DFT results

Ba1 P4 Pt2 (I4/mmm), element: Pt
functional: r²SCAN
average Pt 4f7/2 screening shift: 0.67 eV

P1 Pa1 Pt1 (P-6m2), element: Pt
functional: r²SCAN
average Pt 4f7/2 screening shift: 0.68 eV